| Compound | System | Method | Remark | Cu self-force constant along the softest principal axis [eV/Å²] | on-site IFC of Cu (intermediate axis) [eV/Å²] | Largest eigenvalue of the on-site force-constant matrix of Cu [eV/Å²] |
|---|---|---|---|---|---|---|
| B1 magnesia | interstitial Cu atom (Cuᵢ), +2 charge state with 1 unpaired e⁻ | PBEsol | its small supercell probably lowers the symmetry; rough, as an atom is too loosely held to be harmonic; sensitive to a small gap between the defect's levels | 11.0 | 15.8 | 31.8 |